Simulation summary

At the PBE0-D3(BJ) level, the gas-phase reaction ScCl3(AsH3) → ScCl3 + AsH3 shows a r(Sc-As), leaving ligand, reactant geometry of 2.804 angstrom, a cumulative Wiberg-Mayer bond order of the leaving ligand to the remaining fragment of 0.44, a relaxed bond stiffness (inverse compliance) of the bond being cleaved of 57 N/m, a sum of Bader atomic charges over the leaving ligand in the reactant of 0.11 e and an electronic dissociation energy to frozen fragments of 94 kJ/mol.
At the optB88-vdW//rev-vdW-DF2 level, the reaction TaH3(Cp)* → TaH3* + (Cp)* on Si-terminated TaSi2(10-12) (remark: the same calculation in rev-vdW-DF2 missed its lab check; the surface itself rearranges; a much lower path may exist; DFT didn't follow the whole path) shows a forward activation barrier from the adsorbed reactant of 2.42 eV.
According to r2SCAN+rVV10, Al₀.₇₅Sc₀.₂₅N (wurtzite), B content 8.33% of cation sites (no applied stress, one SQS realization with cell contents Al₃₂Sc₁₂B₄N₄₈) has an average Z*_Born(N) for directions perpendicular to c of -2.69 e and an average cc component of the Born effective charge tensor of N of -2.87 e.
According to r²SCAN, the B-vacancy pair (B(Si)–V(Si)) in 4H-silicon carbide (h-site Si next to h-site Si, N↑ − N↓ equivalent to 1 μB with defect charge 0 and 0 μB with defect charge -1) (remark: the same atoms are lower as another defect; may be a broken-symmetry spin state; the spin is unsure) has a configuration-coordinate difference ΔQ between the q = 0 and q = -1 equilibrium geometries of 1.03 amu^½ Å and a maximum atomic displacement between charge states 0 and -1 of 0.16 angstrom.